Calculated properties

When the CdAg2SiTe4(101) surface in I-42m is calculated with r²SCAN+rVV10, the specific surface energy is 0.42 J m-2. When the (010) surface of HfW2O8 in P2/c is calculated with r²SCAN, the specific surface energy is 0.36 J m-2. When the ScTeSe4(40-1) surface in C2/m is calculated with r²SCAN+rVV10, the specific surface energy is 0.22 J m-2. When the EuKAsSe3(110) surface in P21/c is calculated with r²SCAN+rVV10, the specific surface energy is 0.38 J m-2.